| crystal | space group | system | method | net moment [μB/atom] | observed |
|---|---|---|---|---|---|
| Ru2CaSrO6 | I-42m, No. 121 | at 12 GPa | vdW-DF | 0.3 | - |
| NiPtCo2Fe2 | P4mm, No. 99 | +2.4% biaxial strain in the (001) plane | PBEsol | 1.7 | - |
| Fe3Ni2 | C2/m | -2.25% uniaxial strain along [001], other dimensions held | PBE | 1.8 | unstrained Fe0.6Ni0.4 (alloy, Fm-3m): saturation moment per atom = 1.82 μB |
| CsNiAsO4 | Pna21 | - | PBE+U | 0.3 | - |
| RuTaC2 | P4/mmm, No. 123 | - | PBE | 0.1 | - |
| MnCoS2 | R-3m | +2% uniaxial strain along [0001] | PBEsol | 1.1 | - |
| CeAl4 | I4/mmm | - | r2SCAN+rVV10 | 0.2 | - |
| FePt3 | P4/mmm | at 1.5 GPa | PW91 | 0.0 | FePt3 (disordered, Fm-3m) at ambient pressure: saturation moment per atom = 1 μB (disordered by plastic deformation, 24.9 at.% Fe) |